Formula; Space group; System; observed; Functional; Remark; Result
As2CdCe2O2V; P-4m2; -; -; r2SCAN meta-GGA; -; PDOS(E_F) of oxygen 2p orbitals per eV per atom of O 0.029
Si; -; B_Si–Al_Si center; -; HSE06 hybrid DFT; -; "(-1/-2) defect level above the top of the valence band 0.43 eV; (-1/-2) defect level below the bottom of the conduction band 0.72 eV"
As3Sr5; P63/mcm; -; -; r²SCAN+rVV10; -; magnetic moment per atom 0.00 Bohr magnetons per atom
Ag3Br8Pd; R-3m; -; -; r2SCAN meta-GGA; -; mean Pd spin magnetic moment including the spin polarization it induces 0.26 μ_B
F8Hg2Zn; P-1; -; -; r²SCAN+rVV10 shifted to the HSE06 gap; -; direct optical absorption coefficient α at λ = 589 nm 79 per μm
anti-Ruddlesden-Popper Ca4OSb2; -; -; -; HSE06 with spin–orbit coupling; -; Seebeck coefficient S of the undoped material at 600 K -235 μV K⁻¹
O0.6La0.2Al0.2 glass; -; Au_i; -; HSE06 hybrid DFT; "this method missed its lab check; a learned potential made the glass; only 2 of 6 sites gave a value"; 1σ site-to-site variation in the vertical trap level above E_V, charge state change +1 to 0 0.31 eV
Sc3MgPt2; P4/mmm; -; -; r2SCAN meta-GGA; -; "EFG V_zz (Pt) -9.51 ×10²¹ V/m²; Pt quadrupolar asymmetry parameter η_Q 0.00"
AuLaSrTe3; Cmcm; -; -; r²SCAN+rVV10; -; "EFG V_zz (Au) -6.81 ×10²¹ V/m²; Au quadrupolar asymmetry parameter η_Q 0.88; magnitude of the Au quadrupole coupling constant 90.1 MHz; highest zero-field quadrupole resonance frequency of the Au nuclei 50.5 MHz"
CaScAu2; P4/mmm; -; -; r2SCAN meta-GGA; -; "EFG V_zz (Au) -17.2 ×10²¹ V/m²; Au quadrupolar asymmetry parameter η_Q 0.87; magnitude of the Au quadrupole coupling constant 227 MHz; highest zero-field quadrupole resonance frequency of the Au nuclei 127 MHz"
C54 Si2Ti; -; -; formation enthalpy -42.9 kcal/mol (orthorhombic); r²SCAN0; -; E_form -0.54 eV/atom
GaTe; R-3m; -; -; HSE06 with spin–orbit coupling; -; intrinsic σ/τ at 300 K 2.2e-06 ×10¹⁸ per Ω m s
Hf3GeO8; I-42m; Hf on Ge's site; -; r²SCAN with HSE06 band edges; further charges may be stable; "(+2/0) defect level above the top of the valence band 0.56 eV; (+2/0) defect level below the bottom of the conduction band 5.82 eV"
FeNiPt2; P4/mmm; -; -; r²SCAN with spin–orbit coupling; -; "Fe orbital moment for magnetization along the c axis 0.071 μ_B; Pt orbital moment for magnetization along the c axis 0.077 μ_B; m_orb(Fe) for M ∥ a 0.072 μ_B; m_orb(Ni) for M ∥ a 0.056 μ_B; m_orb(Pt) for M ∥ a 0.094 μ_B"
Ca2AuZn4Ge3; P-4m2; -; -; r2SCAN meta-GGA; -; "EFG V_zz (Au) -15.2 ×10²¹ V/m²; Au quadrupolar asymmetry parameter η_Q 0.00"
SSeSn3Te; P21/m; -; -; HSE06 with spin–orbit coupling; -; undoped thermopower at 900 K with ∇T along the direction of best electrical conduction -7 μV K⁻¹
TaNbSe4; C2/m; -; -; r²SCAN+rVV10; -; T_vis of a 10 nm film 59 %
Ti12NiIn3; P4/mmm; -; -; r2SCAN meta-GGA; -; "ΔE_hull 38 meV atom⁻¹; atomisation energy per atom 4.42 eV/atom; density of states at the Fermi level 0.49 per eV per atom; unenhanced Sommerfeld coefficient γ 18.6 mJ/(mol K²); mass density 5.70 g/cc"
Cu3Au(111) bonded to LiTaO3(11−20) (lithium niobate structure); -; -; -; r²SCAN+rVV10; this method failed a lab check: a work of adhesion's change between two substrates; "separation work 0.81 J m-2; work of adhesion (capped at twice the metal surface energy) 0.81 J m-2; equilibrium contact angle 120 degrees"
Ho5O12V2; P-1; -; -; r²SCAN+U shifted to the HSE06 gap; 4f levels left out; direct optical absorption coefficient α at λ = 589 nm 0.0083 per μm
TaNb2Ir; Ama2; 193Ir Mössbauer spectrum; -; r2SCAN meta-GGA; -; "electric quadrupole splitting at the iridium nucleus 0.34 mm/s; EFG V_zz (Ir) 2.07 ×10²¹ V/m²; Ir quadrupolar asymmetry parameter η_Q 0.61"
HfOsSi; P-62m; -; -; r2SCAN meta-GGA; -; "Hf quadrupolar asymmetry parameter η_Q 0.53; EFG V_zz (Os) 16.4 ×10²¹ V/m²; Os quadrupolar asymmetry parameter η_Q 0.34"
PdPtV2; P4/mmm; -; -; r²SCAN with spin–orbit coupling; -; "magnetic anisotropy constant K -1.53 MJ/m³; magnetic anisotropy ΔE -0.27 meV per magnetic atom"
BaF6Ni; R-3m; p-type transport; -; HSE06 with spin–orbit coupling; -; "Seebeck coefficient (1e+18 cm⁻³ doping, 900 K) 835 μV K⁻¹; Seebeck coefficient (1e+19 cm⁻³ doping, 900 K) 637 μV K⁻¹; Seebeck coefficient (1e+20 cm⁻³ doping, 900 K) 439 μV K⁻¹; Seebeck coefficient (1e+21 cm⁻³ doping, 900 K) 247 μV K⁻¹"